First-principles data

formula; symmetry; system; functional; remark; result
C1 Si1; P6_3mc; Si-site C at the C core of the basal 90° Shockley partial dislocation, 4H polytype, Burgers vector 1/3⟨1-100⟩, line along ⟨11-20⟩, glide plane (0001), core structure: glide set, with the double-period reconstruction, one defect per 12.3 Å of line; HSE06 on r²SCAN geometries; the same calculation in r2SCAN missed its lab check in Si; binding energy to the dislocation in charge state 0 (positive = attractive) 1.03 eV
Ga1 Sb1; F-43m; silicon on the gallium sublattice at the Ga-core 30° Shockley partial dislocation, Burgers vector 1/6⟨112⟩, line along ⟨110⟩, glide plane (111), core structure: glide set, with its core atoms paired along the line, one defect per 17.3 Å of line; dielectric-dependent r²SCAN hybrid on r²SCAN geometries; "the same calculation in r2SCAN missed its lab check in Si; includes the potential of a charged line, which depends on the cell; an electronic state is unsure"; binding energy to the dislocation in charge state +1 (positive = attractive) 0.54 eV
As1 Ga1; F-43m; substitutional P on the As site at the Ga core of the Lomer edge dislocation, Burgers vector 1/2⟨110⟩, line along ⟨110⟩, glide plane (001), core structure: 5/7 ring, one defect per 16.0 Å of line; HSE06 on r²SCAN geometries; "the same calculation in r2SCAN missed its lab check in Si; the crystal between the cell's cores is strongly sheared"; "defect–dislocation binding energy at EF = EV + 0.28 eV, positive for attraction 0.20 eV; defect–dislocation binding energy at EF = EV + 0.69 eV, positive for attraction 0.20 eV"
InP; F-43m; interstitial H at the In core of the 90° Shockley partial, Burgers vector 1/6⟨112⟩, line along ⟨110⟩, glide plane (111), core structure: glide set, with the double-period reconstruction, one defect per 16.7 Å of line; HSE06 on r²SCAN geometries; "the same calculation in r2SCAN missed its lab check in Si; includes the potential of a charged line, which depends on the cell"; "defect–dislocation binding energy at EF = EV + 0.82 eV, positive for attraction 1.19 eV; defect–dislocation binding energy at EF = EV + 1.35 eV, positive for attraction 1.15 eV"
AlAs; F-43m; Mn on Al's site at the As core of the perfect 60° dislocation, Burgers vector 1/2⟨110⟩, line along ⟨110⟩, glide plane (111), core structure: glide set, with a 5/7 ring and a single period, one defect per 16.1 Å of line; dielectric-dependent r²SCAN hybrid on r²SCAN geometries; "the same calculation in r2SCAN missed its lab check in Si; includes the potential of a charged line, which depends on the cell"; Eb to the dislocation (Eb > 0 attractive), EF at midgap, q_core = +1, q_bulk = -1 0.39 eV